[DFT-PBE] rocksalt titanium nitride (Fm-3m, cubic), (110)-oriented surface, 4.5 Å film: DOS within ~0.2 eV of E_F = 0.536 states/eV per atom
[DFT-PBE] CrMoCN (P3m1), (11-20) surface, 8.4 Å film (remark: doubtful): DOS within ~0.2 eV of E_F = 0.535 states/eV per atom
[DFT-PBEsol] HfWN2 (P-6m2, hexagonal): DOS within ~0.2 eV of E_F = 0.177 states/eV per atom, average Fermi velocity = 2.758 10⁵ m/s
[optB88-vdW] TaSnS4 (P2/m, monoclinic), ultrathin sheet, 2 layers: DOS within ~0.2 eV of E_F = 0.386 states/eV per atom